amorphous Ta₂O₅ surface with an OH density of 4.7 nm⁻², reaction O-H* + HfCl4 → O-HfCl3* + HCl at a full inhibitor layer of ethanol (bound by EtOH + OH* → C2H5O* + H2O; 4.7 per nm²), less one molecule per cell,, supercell area 1.27 nm², p_gas = 10 Pa / transition-state theory on rev-vdW-DF2//r2SCAN+rVV10 (remark: not checked against measurements; one patch of a glass that a learned potential made; the slab has a lower form; with estimated vibrations) / Arrhenius activation energy of the reaction from the adsorbed state (250 °C): 0.25 eV / log10 of the rate constant of the reaction from the adsorbed state in s⁻¹ (250 °C): 10.7 / log10 of the reverse rate constant in s⁻¹ (250 °C): 8.4 / log10 of the reaction probability per collision (250 °C): 0.0
atomistic model 3 of SiO₂ on the (001) surface of silicon, Si dangling bond (backed by three O) (charge +1; 3.3 Å into the amorphous SiO2 from the interface; nearest its centre are Si at 0.0 Å, O at 1.5 Å and O at 1.6 Å) in a stack / PBEsol on HSE06 geometries (remark: atoms' shifts narrowly missed their lab check; one small model of the interface) / initial-state O 1s binding-energy shift caused by the defect (one atom 3.4 Å from the defect's centre): 0.62 eV / initial-state O 1s binding-energy shift caused by the defect (one atom 3.5 Å from the defect's centre): 0.89 eV / initial-state O 1s binding-energy shift caused by the defect (one atom 3.6 Å from the defect's centre): 0.88 eV / initial-state O 1s binding-energy shift caused by the defect (one atom 3.8 Å from the defect's centre, the lower in value of 2 sorts there): 0.39 eV / initial-state O 1s binding-energy shift caused by the defect (one atom 3.8 Å from the defect's centre, the higher in value of 2 sorts there): 0.90 eV / initial-state O 1s binding-energy shift caused by the defect (one atom 3.9 Å from the defect's centre): 0.69 eV
gas-phase ligand-exchange reaction InCl₃ + SiH₂Cl₂ → InHCl₂ + SiHCl₃ / CCSD(T)//ωB97X-D3(BJ) (remark: not checked against measurements; its basis overbinds saddles with such heavy atoms, so the barrier is probably too low) / activation enthalpy at 298 K (from separated reactants, singlet path): 69.2 kJ/mol
gas-phase reaction Ta(iPr)F4 → TaF4 + iPr / ωB97M(2)//PBE0-D3(BJ) / bond dissociation enthalpy at 298 K: 269.2 kJ/mol
bare (111)-oriented rhodium surface, Si atom (in C2H6NSi; bonded to N, and to 3 Rh of the surface) of reacted SiH3(NMe2) (split into C2H6NSi (on Rh) and 3 × H (on Rh)), adsorption density 1.01 nm⁻² / r2SCAN+rVV10 (remark: other products may be lower) / bond length Si-N: 1.69 Å / shortest bond length Si-Rh (to the surface): 2.26 Å / longest bond length Si-Rh (to the surface): 2.30 Å / height above the adsorbate-free surface's top heavy atom: 1.7 Å
amorphous Al₂O₃ surface with an OH density of 7.2 nm⁻², reaction O-H* + RuCpEt(CO)2 → O-RuEt(CO)2* + CpH (RuCpEt(CO)2 = dicarbonyl(cyclopentadienyl)(ethyl)ruthenium), 1.11 nm² surface unit cell / HSE06-D3(BJ)//r2SCAN+rVV10 (remark: not checked against measurements; one patch of a glass that a learned potential made; the slab has a lower form) / reaction energy (from the separated reactants to the adsorbed products): -0.24 eV / reaction energy (from the separated reactants to the separated products): -0.18 eV / desorption energy of the gaseous product: 0.05 eV
near-interface Ge dangling-bond defect in Al₂O₃/Ge(001) (three Ge neighbors) after substitution of N for the undercoordinated atom, 0.5 Å inside the Ge from interface 2, where its bottom (001) surface meets Al₂O₃ / r²SCAN (remark: one site in one model; not checked against measurements) / passivation reaction energy (negative if exothermic) exchanging atoms with N2 molecules and Ge (Fermi level at mid-gap of Ge): 0.66 eV
HfF₄ (100) surface, reaction Hf* + 4 F* + 2 Hacac(g) → Hf vacancy + HfF2(acac)2(g) + 2 HF(g) at a top Hf atom (originally bonded to 6 F), surface unit cell of 1.52 nm² / RPBE//r2SCAN+rVV10 (remark: r2SCAN+rVV10 missed its lab check on which materials etch) / overall reaction energy per atom removed: 0.99 eV
a-Si₃N₄ slab terminated by NH₂ (4.3 nm⁻²) and NH (4.3 nm⁻²), reaction NH2* + toluidine → C7H8N* + NH3 (toluidine = p-toluidine), 1.16 nm² surface unit cell / r2SCAN+rVV10 (remark: not checked against measurements; its edge-sharing tetrahedra may be unusually reactive; one patch of a glass that a learned potential made; the slab has a lower form) / reaction energy (from the separated reactants to the adsorbed products): -0.78 eV / reaction energy (from the separated reactants to the separated products): -0.28 eV / desorption energy of the gaseous product: 0.51 eV
adlayer of dmbd on Ru(10-15), 1.35 nm² cell, dmbd: 2,3-dimethylbutadiene / r2SCAN+rVV10//rev-vdW-DF2 (remark: not checked against measurements; a forced packing, past saturation) / mean adsorption energy per adsorbate (negative if bound) (3.7 per nm²): -1.71 eV
gas-phase protolysis Ni(tmeda)Cl2 + HI → Ni(tmeda)ClI + HCl, tmeda: tetramethylethylenediamine / ωB97X-D3(BJ) / reaction entropy at 298 K and 1 bar: -1.0 J/(mol K) / zero-point contribution to the reaction enthalpy: 2.7 kJ/mol
N on O's site in amorphous In-Ga-Zn oxide (In:Ga:Zn = 2:3:1), at an O site originally bonded to Ga at 1.94 Å, Ga at 2.06 Å, In at 2.23 Å, In at 2.37 Å / HSE (remark: a learned potential made the glass; not checked against measurements, and a related check on crystals missed; a single hole may be bound too weakly; one site in one model) / transition level below conduction band (+1/0): 0.23 eV / transition level below conduction band (0/-1): 1.32 eV / transition level above valence band (+1/0): 2.27 eV / transition level above valence band (0/-1): 1.19 eV